Simulation summary

When F bound to a monovacancy in cubic W (tungsten) in Pm-3n (lowest in energy of the symmetry-distinct W sites) is calculated with PBEsol on rescaled r2SCAN geometries (remark: not checked against measurements), the log10 of the vacancy concentration per host atom required to trap 50% of the F at 100 °C is -45.8, the log10 of the vacancy concentration per host atom required to trap 50% of the F at 400 °C is -25.6 and the log10 of the vacancy concentration per host atom required to trap 50% of the F at 800 °C is -16.2.
We ran r²SCAN on H interstitial in amorphous In-Ga-Zn-O (In:Ga:Zn = 1:3:2) (model 3 (168 atoms/cell)) (remark: a learned potential made the glass; not checked against measurements; the RPA puts such levels lower in energy) and found that its charge transition level ε(+1/-1) below the CBM using the lowest-energy site of each charge state (-1 state restricted to the hydride) is -1.05 eV and its depth of the thermodynamic transition level ε(+1/-1) below the CBM, using the most stable site for each charge is -0.80 eV.
We ran LAK on r2SCAN geometries on an H atom (of a hydroxyl; nearest O at 0.984 and 1.87 Å; its O has Ga at 1.86 Å (which has 4 O), Zn at 1.99 Å (4 O)) at interstitial H (charge -1; as a hydroxyl; nearest metals Ga at 2.4 Å, Zn at 2.5 Å, Zn at 2.5 Å, Ga at 2.8 Å and In at 3.0 Å) in non-crystalline In–Ga–Zn oxide with [In]:[Ga]:[Zn] = 1:4:1 (remark: such values missed their lab check, which had only other elements; a learned potential made the glass; it may ionize in a larger cell; metals trap two of the electrons, and in HSE06 such forms are almost never as stable as charge +1) and found that its C_Q(²H) is 0.231 MHz and its quadrupole asymmetry parameter η is 0.09.
We ran HISS on an O vacancy near the interface of Si4O5N2 on Si(001) (1.3 Å into the amorphous Si4O5N2 from interface 2, at a site bonded to 2 Si) (remark: one site in one model; one charge is only metastable; the same calculation in HSE06 missed its lab check) and found that its E(+2/0) − E_V, with E_V of Si is -0.72 eV and its E(+1/0) − E_V, with E_V of Si is -1.57 eV.
When V_O in a-InGaZnO4 (cooling rate 270 K/ps) (mean over 3 sampled sites, local environment of O: 2 In + 2 Zn) is calculated with HSE (remark: a learned potential made the glass; not checked against measurements), the lowest vacancy hopping barrier for a single hop in the +2 charge state is 0.48 eV.
When acetylacetone (enol) adsorbed on bare TiN(100) slab (surface cell area 1.16 nm², p = 10 Pa) is calculated with transition-state theory on rev-vdW-DF2//r2SCAN+rVV10 (remark: not checked against measurements), the log10 θ_eq of the intact molecule at 250 °C, neglecting reactions is -0.2.
When an isolated system of one neutral phosphorus atom and one neutral lanthanum atom (lowest-energy state found, ratio of the interatomic potential to the unscreened nuclear repulsion) is calculated with scalar-relativistic r2SCAN (remark: not checked against measurements), the screening function at an interatomic distance of 0.6 Å is 0.0421, the screening function at an interatomic distance of 0.7 Å is 0.0295, the screening function at an interatomic distance of 0.8 Å is 0.0214 and the screening function at an interatomic distance of 0.9 Å is 0.0164.
When an In atom (bonded to 5 O at 2.10 to 2.20 Å) in amorphous oxide of In and Zn in the atomic ratio 5:1 (non-defective cell, melt-quench realization 2) is calculated with r2SCAN with semicore states (remark: such values missed their lab check, which had only other elements; a learned potential made the glass), the C_Q(¹¹⁵In) is 267 MHz.
We ran DD-RSH-CAM on Na_i in sapphire (alumina) (remark: a lower state may be missing; a further charge may be stable; this method missed its lab check) and found that its highest stable defect charge state is 1 e and its lowest stable charge state q is 0.00 e.
We ran r2SCAN (VASP) on Ge on Si's site at the extrinsic stacking fault on (111) in Si in Fd-3m (charge 0) (remark: not checked against measurements) and found that its segregation energy at the site closest to the fault plane (negative = bound) is 0.006 eV and its segregation energy at the lowest-energy site near the fault (negative = bound) is -0.014 eV.
When an unsupported (-111) nanosheet comprising 6 cationic layers of m-HfO2 (P21/c) (bare, doped with 1 Ta for Hf and 1 N for O per 44 Å² cell, dopants in the second cation layer) is calculated with r2SCAN+rVV10 (remark: not checked against measurements; the k-mesh can miss a band edge), the IP (surface near the dopants) is 6.88 eV, the VBM depth below the far-side vacuum level is 6.74 eV, the surface electron affinity on the side of the slab closer to the dopants is 2.97 eV, the E_EA at the face opposite the dopant side is 2.83 eV and the calculated E_g (counting any surface states) is 3.91 eV.
When N vacancy close to the Si(001)/Si2N2O interface (4.6 Å from interface 2 in a-Si2N2O, coordinated by 3 Si) is calculated with HSE (remark: one site in one model; one charge is only metastable; this method missed its lab check), the E(+1/0) − E_V, with E_V of Si is 1.91 eV, the (+1/0) charge transition level below the CBM of Si is -0.78 eV, the thermodynamic transition level ε(+1/0) relative to the valence band maximum of amorphous Si2N2O is 3.53 eV, the CTL (+1/0) depth below the a-Si2N2O CBM is 1.48 eV, the E(+1/-1) − E_V, with E_V of Si is 1.37 eV and the (+1/-1) charge transition level below the CBM of Si is -0.25 eV.